Calculated properties

Formula; Space group; Method; Remark; Result
PbCN2; Pnma, #62; r²SCAN+rVV10; -; "single-layer electron affinity 2.15 eV; layer thickness z_max − z_min from atomic coordinates 3.19 angstrom; center-to-center distance between adjacent layers in the bulk 5.86 angstrom; min. interlayer contact length 3.38 angstrom"
C4H2CuN2O2; C2/c; r²SCAN+rVV10; -; "single-layer electron affinity 4.44 eV; layer thickness z_max − z_min from atomic coordinates 6.40 angstrom; center-to-center distance between adjacent layers in the bulk 7.40 angstrom; min. interlayer contact length 2.33 angstrom"
ZrGeF6; Cmme; r²SCAN+rVV10; -; "single-layer electron affinity 2.37 eV; layer thickness z_max − z_min from atomic coordinates 4.87 angstrom; center-to-center distance between adjacent layers in the bulk 5.27 angstrom; min. interlayer contact length 2.85 angstrom"
MnLi2I4; I-42m, #121; r²SCAN+U+rVV10; -; "single-layer electron affinity 2.85 eV; monolayer total magnetic moment 5 μB per formula unit; layer thickness z_max − z_min from atomic coordinates 3.01 angstrom; layer strain upon isolation from the bulk -4.0 %; center-to-center distance between adjacent layers in the bulk 5.23 angstrom; min. interlayer contact length 4.23 angstrom"
PtLaI; P-3m1, #164; r²SCAN+rVV10; -; "single-layer electron affinity 3.96 eV; layer thickness z_max − z_min from atomic coordinates 8.28 angstrom; layer strain upon isolation from the bulk 0.0 %; center-to-center distance between adjacent layers in the bulk 11.64 angstrom; min. interlayer contact length 4.21 angstrom"
ReTlO2F4; P-421m, #113; r²SCAN+rVV10; -; "single-layer electron affinity 5.61 eV; layer thickness z_max − z_min from atomic coordinates 8.49 angstrom; layer strain upon isolation from the bulk 1.9 %; center-to-center distance between adjacent layers in the bulk 10.13 angstrom; min. interlayer contact length 2.94 angstrom"
TiMnS4; P2/m, #10; r²SCAN+rVV10; -; "single-layer electron affinity 5.66 eV; layer thickness z_max − z_min from atomic coordinates 2.80 angstrom; layer strain upon isolation from the bulk 0.0 %; center-to-center distance between adjacent layers in the bulk 5.88 angstrom; min. interlayer contact length 3.62 angstrom"
C6H18CoHgN4Sb2Se5; P-1, #2; r²SCAN+rVV10; -; "single-layer electron affinity 2.14 eV; layer thickness z_max − z_min from atomic coordinates 13.02 angstrom; center-to-center distance between adjacent layers in the bulk 11.59 angstrom; min. interlayer contact length 2.52 angstrom"
Eu2TeI2; R-3m, #166; r²SCAN+rVV10; -; "single-layer electron affinity 3.87 eV; monolayer total magnetic moment 14 μB per formula unit; layer thickness z_max − z_min from atomic coordinates 7.45 angstrom; layer strain upon isolation from the bulk 0.0 %; center-to-center distance between adjacent layers in the bulk 10.77 angstrom; min. interlayer contact length 4.28 angstrom"
UOI; C2/m, #12; r²SCAN+rVV10; -; "single-layer electron affinity 3.43 eV; layer thickness z_max − z_min from atomic coordinates 7.31 angstrom; layer strain upon isolation from the bulk 0.0 %; center-to-center distance between adjacent layers in the bulk 10.21 angstrom; min. interlayer contact length 4.11 angstrom"
Tl2PbBe2F8; R-3m; r²SCAN+rVV10; -; "single-layer electron affinity 1.26 eV; layer thickness z_max − z_min from atomic coordinates 5.50 angstrom; layer strain upon isolation from the bulk -0.7 %; center-to-center distance between adjacent layers in the bulk 7.26 angstrom; min. interlayer contact length 3.09 angstrom"
C7H14ClN10O6Pr; P-1, #2; r²SCAN+rVV10; 4f levels left out; "single-layer electron affinity 2.03 eV; layer thickness z_max − z_min from atomic coordinates 9.14 angstrom; center-to-center distance between adjacent layers in the bulk 8.52 angstrom; min. interlayer contact length 1.86 angstrom"
C12H10O2PbS2; P21/c, #14; r²SCAN+rVV10; -; "single-layer electron affinity 3.23 eV; layer thickness z_max − z_min from atomic coordinates 14.46 angstrom; center-to-center distance between adjacent layers in the bulk 14.85 angstrom; min. interlayer contact length 1.80 angstrom"
ReLi2Cl6; R-3, #148; r²SCAN+rVV10; -; "single-layer electron affinity 5.01 eV; layer thickness z_max − z_min from atomic coordinates 2.72 angstrom; layer strain upon isolation from the bulk 0.0 %; center-to-center distance between adjacent layers in the bulk 5.75 angstrom; min. interlayer contact length 3.62 angstrom"
SnZrF6; P2/c, #13; r²SCAN+rVV10; -; "single-layer electron affinity 1.92 eV; layer thickness z_max − z_min from atomic coordinates 4.50 angstrom; center-to-center distance between adjacent layers in the bulk 5.13 angstrom; min. interlayer contact length 2.82 angstrom"
Au2BaF12; P1, #1; r²SCAN+rVV10; -; "single-layer electron affinity 7.84 eV; layer thickness z_max − z_min from atomic coordinates 7.98 angstrom; center-to-center distance between adjacent layers in the bulk 9.33 angstrom; min. interlayer contact length 2.64 angstrom"